With harmonic transition-state theory on RPBE//rev-vdW-DF2, we obtain for the reaction Ru(Me-amd)2(CO)2* + H* → Ru(Me-amd)(CO)2* + HMe-amd* on Ru(0001) precovered with 5.0 H per nm² (1.59 nm² cell, HMe-amd: N,N'-dimethylacetamidine, Me-amd: N,N'-dimethylacetamidinate) (remark: the barrier may be far too high, as the path may not begin at the reactant's lowest pose; the saddle has no imaginary mode on a rigid slab; the search may have missed a lower arrangement of the layer; the barrier may be too low, as DFT didn't follow the whole path; DFT didn't follow the whole path; may be too fast, as any rise to the separated fragments isn't counted) a log10 of the forward rate constant in s⁻¹ (200 °C, per site at unit coverages) of 4.7, a log10 of the forward rate constant in s⁻¹ (300 °C, per site at unit coverages) of 6.5 and a log10 of the forward rate constant in s⁻¹ (400 °C, per site at unit coverages) of 7.7. With harmonic transition-state theory on rev-vdW-DF2, we obtain for the reaction HCOOH* → COOH* + H* on Ir(211) precovered with 1.8 CH2CHCH2 per nm² (1.09 nm² cell) (remark: this method missed its lab check on clean surfaces' barriers) a log10 of the forward rate constant in s⁻¹ (200 °C) of 11.6, a log10 of the forward rate constant in s⁻¹ (300 °C) of 11.8, a log10 of the forward rate constant in s⁻¹ (400 °C) of 12.0 and a log10 of the backward rate constant in s⁻¹ (300 °C, per site at unit coverages) of 2.9.